Calculated properties

1. rhombohedral GeCl3 (R-3c, #167): r²SCAN+rVV10 spin polarisation of the current, negative for the minority spin 0.00 %, root-mean-square Fermi velocity 3.29 10⁵ m/s, lowest plasma frequency of any direction 2.22 eV, resistivity times mean free path 32.3 10⁻¹⁶ Ω m², resistivity times mean free path, along the best axis 26.8 10⁻¹⁶ Ω m², resistivity times mean free path, along the worst axis 35.9 10⁻¹⁶ Ω m²
2. trigonal Cd4HgMg4S9 (P3m1, #156), temperature: 300: r2SCAN lattice thermal conductivity along c at 300 K by the Boltzmann equation in r2SCAN 1.11 W/(m K)